{"compound": "non-crystalline InGaZnO4 formed by cooling at 3 kelvin per picosecond", "system": "Ga atom (bonded to 4 O at 1.80 to 1.89 Å), defect-free, melt-quenched sample 2", "method": "HSE06 on r2SCAN geometries", "remark": "such values missed their lab check; a learned potential made the glass", "quadrupole coupling C_Q of ⁷¹Ga [MHz]": 19.8}
{"compound": "amorphous Ga2O3", "system": "Ga atom (bonded to 4 O; 2.71 Å from the defect) at interstitial H (charge +1; as a hydroxyl; nearest metals Ga at 2.4 Å, Ga at 2.5 Å, Ga at 2.6 Å, Ga at 2.7 Å and Ga at 3.2 Å)", "method": "r²SCAN", "remark": "such values missed their lab check; a learned potential made the glass; the sign means little, as η is near 1", "quadrupole coupling C_Q of ⁷¹Ga [MHz]": -10.8, "field-gradient asymmetry η": 0.94}
{"compound": "amorphous In-Ga-Zn oxide (In:Ga:Zn = 1:2:1)", "system": "Ga atom (bonded to 4 O; to 5 O without the defect; 2.12 Å from the defect) at an O vacancy (charge +2; the missing O was bonded to 3 Ga; nearest metals Ga at 2.0 Å, Ga at 2.1 Å, Ga at 2.2 Å, Zn at 2.7 Å and Zn at 3.1 Å)", "method": "HSE06 on r2SCAN geometries", "remark": "such values missed their lab check; a learned potential made the glass; the sign means little, as η is near 1", "quadrupole coupling C_Q of ⁷¹Ga [MHz]": 19.3}
{"compound": "a-In-Ga-O (cation ratio In:Ga = 1:1)", "system": "Ga atom (bonded to 5 O; 3.60 Å from the defect) at interstitial H (charge -1; as a hydroxyl; nearest metals Ga at 2.6 Å, In at 2.6 Å, In at 2.6 Å, In at 2.7 Å and In at 3.2 Å)", "method": "LAK on r2SCAN geometries", "remark": "such values missed their lab check; a learned potential made the glass; it may ionize in a larger cell; metals trap two of the electrons, and in HSE06 such forms are almost never as stable as charge +1", "quadrupole coupling C_Q of ⁷¹Ga [MHz]": -21.0}